CoV7 (#139) by GGA-PBEsol → wavenumber of the lowest-lying optical phonon at the Brillouin zone centre (negative if imaginary) 162.8 cm⁻¹
khatyrkite (CuAl2), v_Al (q = 0) center, 24-atom simulation cell by r²SCAN → average outward displacement of the defect's nearest neighbors -0.022 angstrom, maximum host-atom displacement 0.131 angstrom
Al5MoNbTi (#123), v_Al (q = 0) center (next to 6 Al, 2 Mo, 2 Nb and 2 Ti), 32-atom simulation cell by r²SCAN → average outward displacement of the defect's nearest neighbors -0.030 angstrom, maximum host-atom displacement 0.063 angstrom
Sn2La2Sr(100) surface (#127), film 9.0 angstroms in thickness by GGA-PBEsol → electronic density of states near the Fermi level (within about 0.2 eV) 1.096 states/eV per atom